r²SCAN predicts that EuAg$_4$In$_8$ in #12 has a density of electronic states g(E) within roughly 0.4 eV on either side of the Fermi level of 0.457 states/eV per atom, a spin polarisation of the electronic states near the Fermi level of 32.82 % and a maximum local spin moment of 6.549 μB.